Calculated properties

W in Ti; r2SCAN; SFE slope dγ_SF/dc: -23.674 mJ/m² per at.%; SFE of the solute-free matrix: 349.498 mJ/m²; volume increase per atom of solute in solid solution: -2.365 Å3
Ru host with Ir solute; r2SCAN; SFE slope dγ_SF/dc: -4.261 mJ/m² per at.%; SFE of the solute-free matrix: 702.062 mJ/m²; volume increase per atom of solute in solid solution: 0.677 Å3
Ag host with Si solute; r2SCAN; SFE slope dγ_SF/dc: -0.744 mJ/m² per at.%; SFE of the solute-free matrix: 18.212 mJ/m²; volume increase per atom of solute in solid solution: -2.761 Å3
Tc in Ag; r2SCAN; SFE slope dγ_SF/dc: 1.874 mJ/m² per at.%; SFE of the solute-free matrix: 18.212 mJ/m²; volume increase per atom of solute in solid solution: -0.442 Å3
Tl in Cu; r2SCAN; SFE slope dγ_SF/dc: -4.928 mJ/m² per at.%; SFE of the solute-free matrix: 51.074 mJ/m²; volume increase per atom of solute in solid solution: 12.221 Å3